Task: estimate the OFR2 result for monoclinic Ni4CuAuAl10 [C2, No. 5] (remark: doubtful: it includes the strain energy of another functional's geometry).
Answer: energy of mixing from Ni2CuAl5 and Ni2AuAl5 in the P2 structure -1.230 meV/atom